Calculated properties

With PBE, we obtain for a (110)-oriented surface of L21 Ru₂FeSi (thickness t = 8.3 Å) a work function of 4.7 eV.
With LDA, we obtain for Ge-site Al (Al_{Ge}) (site 2 of 2) in 4H-germanium carbide [P6₃mc, No. 186] (doped at 1 in 16, biaxially strained by -2% in the (0001) plane) a computed widest gap near the Fermi level of 2.016 eV and a computed gap between filled and empty levels of 0.000 eV.
With PBE, we obtain for Ru substituting for Nb in TaNb2N3 [P-6m2] (1 in 8) a substitution energy of 3.6 eV.
With PBE+D3, we obtain for In substituting for Sn (site 1 of 3) in Sn3GeO8 [P2] (1 in 6) a net spin moment of the cell of 1 μB and a largest spin moment on one atom of 0.184 μB.
Calculations on a neutral Hf vacancy (site 1 of 3) in Hf3Ti3N4O6 [Cm] (48-atom cell) with r2SCAN yield a net spin moment of the cell of 4 μB and a largest spin moment on one atom of 1.158 μB.
Calculations on ordered Hf₁.₅Zr₁.₅CN₂ [Amm2, No. 38] with PBE (remark: doubtful) yield a density of states within about 0.4 eV of the Fermi level of 0.242 states/eV per atom.
Calculations on a (110)-oriented surface of silver indium ditelluride chalcopyrite (thickness t = 4.5 Å) with LDA yield an electron affinity of 4.1 eV.
Calculations on a (110)-oriented surface of tantalum tetratelluride [P4/mcc, No. 124] (thickness t = 9.2 Å) with PBEsol yield a work function of 4.1 eV.
Calculations on a (100)-oriented surface of sodium tellurate(IV) [Pma2, No. 28] (thickness t = 10.6 Å) with PBE yield an electron affinity of 1.4 eV.
With LDA, we obtain for the (100) surface of InGaAsSb [Pmm2] (10.9 Å film) (remark: doubtful: it includes the strain energy of another functional's geometry) a surface energy of 0.6 J/m².
With r2SCAN, we obtain for Pd1 Pt1 Si2 [Pmn2₁, No. 31] a formation energy of -0.6 eV per atom.
Calculations on O8 Si2 Sn1 Zr1 [P1, No. 1] with MS2 yield a computed band gap of 3.6 eV.
With PBE, we obtain for a (112̄0)-oriented surface of C1 In1 Nb1 Ti1 [P6̄m2, No. 187] (thickness t = 6.3 Å) a work function of 3.6 eV.
Calculations on Mg substituting for Si (site 1 of 8) in GeSi4 [Cm] (1 in 24) with HSE06 (remark: doubtful) yield a net spin moment of the cell of 0.500 μB and a largest spin moment on one atom of 0.096 μB.
Calculations on a (001)-oriented surface of magnesium monoxide (thickness t = 4.2 Å) with r2SCAN yield an ionization energy of 5.5 eV. In the lab, MgO (Fm-3m) shows an ionisation energy of 6.7 eV (MIES).
With LDA, we obtain for a 2D sheet of ordered Ta₀.₇₅Nb₀.₂₅S₂ (remark: doubtful: it includes the strain energy of another functional's geometry) a formation energy of -1.2 eV per atom.
With PBE+D3(BJ), we obtain for Al4Te2SeS [P3m1] a volume of 27 Å³ per atom.
With MACE-MPA-0 (machine-learned potential), we obtain for TaCu [R-3m] a formation energy of 0.2 eV per atom.
Calculations on a neutral P monovacancy (V_{P}) in La1 O1 P1 Zn1 [P4/nmm, No. 129] (biaxially strained by -2.4% in the (001) plane (ordered-cell indices), supercell of 32 atoms) with WC yield a computed gap between filled and empty levels of 0.000 eV.
Calculations on ordered Ga₀.₅Al₀.₅As₀.₅P₀.₅ [Pm, No. 6] with PBE (remark: doubtful: it includes the strain energy of another functional's geometry) yield an energy of mixing from GaAlAs2 and GaAlP2 in the Pmn21 structure of 8.268 meV/atom.
With PET-OMAD-S (machine-learned potential), we obtain for In-site Cd (Cd_{In}) (site 2 of 2) in B1 In5 N6 [P31m, No. 157] (1 out of 15) a substitution energy of 1.2 eV.
With WC, we obtain for a neutral C vacancy (site 3 of 6) in PbSi5C6 [P3m1] (36-atom cell, from the pure elements) (remark: doubtful: it includes the strain energy of another functional's geometry) a formation energy of 2.5 eV.
Calculations on C2 V1 W1 Zr1 [R3m, No. 160] with SevenNet-l3i5 (machine-learned potential) yield a formation energy of -0.4 eV per atom.
Calculations on a neutral As-on-Ga antisite defect (As_{Ga}) (next to 2 As and 2 P) in ordered Ga₀.₄Al₀.₆P₀.₆As₀.₄ [Cm, No. 8] (vs. pure elements, 30 atoms/cell) with SevenNet-l3i5 (machine-learned potential) yield a formation energy of 1.4 eV.
With PBE, we obtain for Ca-site La (La_{Ca}) in Ca1 In2 [P6₃/mmc, No. 194] (1 out of 12) a substitution energy of -0.2 eV.
With PBE, we obtain for a (100)-oriented surface of Fe1 Ni3 [Pmmn, No. 59] (thickness t = 6.0 Å) a work function of 4.7 eV.
Calculations on a (112̄0)-oriented surface of ordered In₀.₂₅Ga₀.₂₅Al₀.₅N [P3m1, No. 156] (thickness t = 4.9 Å) with SevenNet-l3i5 (machine-learned potential) yield a surface energy of 1.6 J/m².
Calculations on Sr2ZrRuO6 [C2/m] with LDA yield a magnetic moment of 0.0 μB per atom.
Calculations on a 2D sheet of Sb2 Se2 Te1 [R3̄m, No. 166] (layer count 2) with PET-OMat-S+D3(BJ) (machine-learned potential) yield a cleavage energy of 0.4 J/m².
Calculations on ordered Mg₂Sn₀.₅Si₀.₅O₄ [F4̄3m, No. 216] with PBE yield a bulk modulus of 143 GPa.
Calculations on Al5 In1 [C2/m, No. 12] with BLYP yield a density of states within about 0.4 eV of the Fermi level of 0.395 states/eV per atom.
Calculations on a 2D sheet of Mo1 S6 Sn2 [R3̄, No. 148] (layer number N = 1) with rev-vdW-DF2 yield a formation energy of -0.5 eV per atom.